Calculated properties

With SCAN, we obtain for tetragonal Ba1 Ca1 Hf2 O6 (P4/mmm, #123) (remark: doubtful: it includes the strain energy of another functional's geometry) a formation energy from the elements of -3.66 eV atom⁻¹.

With AM05, we obtain for Na2BiNbO6 (R-3) (at 2 GPa) a calculated minimum vertical band gap of 1.516 eV.

With r2SCAN+rVV10, we obtain for monoclinic Pb3 Si5 (Cm, #8) an average DOS within approximately ±0.2 eV of the Fermi level of 0.313 states/eV per atom.

With PBE+D3(BJ), we obtain for monoclinic Pt1 S4 Sn1 (P2/m, #10) a lattice constant a of 5.299 Å, a unit cell dimension b of 3.628 Å, a unit cell dimension c of 6.251 Å, a density ρ of 6.108 g/cc, a nearest-neighbor distance averaged over all atoms of 2.428 Å and a conventional unit cell angle β of 90.77 deg.

With GFN1-xTB (tight binding), we obtain for tetragonal Al1 In1 P2 (P-4m2, #115) a mean atomic volume of 23.7 Å³/atom.

Calculations on orthorhombic O6 Si2 Ti1 (C222, #21) with HSE06 yield a calculated band gap of 5.80 eV.

With PBEsol, we obtain for tetragonal Au2 Bi4 Sm1 Y1 (P4mm, #99) a mean atomic volume of 25.6 Å³/atom.

Calculations on monoclinic Nb1 S3 Te1 W1 (Pm, #6) (+1% biaxial strain parallel to (001)) with PBE+D3(BJ) yield an energy relative to the unstrained structure of 2.105 meV/atom and an average in-plane stress (σ_xx + σ_yy)/2 (tensile > 0) of 2.054 GPa.

With PBE, we obtain for wurtzite indium(III) arsenide (P63mc, #186) (+1% [1-100] uniaxial strain) an energy relative to the unstrained structure of 0.550 meV/atom and a σ (uniaxial, tension positive) of 0.638 GPa.

With CHGNet 0.3.0 (machine-learned potential), we obtain for tetragonal Mo1 O6 W1 (P4cc, #103) (remark: doubtful) a mean atomic volume of 14.5 Å³/atom.

Calculations on A15 V3Si (Pm-3n) with PBE yield an average DOS within approximately ±0.2 eV of the Fermi level of 1.491 states/eV per atom.

With PBEsol, we obtain for tetragonal Mo1 N1 Ti1 (I-4m2, #119) (+1% [001] uniaxial strain) a lattice constant a of 4.194 Å, a unit cell dimension c of 8.031 Å, a density ρ of 7.423 g/cc, a nearest-neighbor distance averaged over all atoms of 2.067 Å, a minimum first-shell coordination distance d_min of Mo of 2.061 Å and a distance from Mo to its farthest first-shell neighbor of 2.097 Å.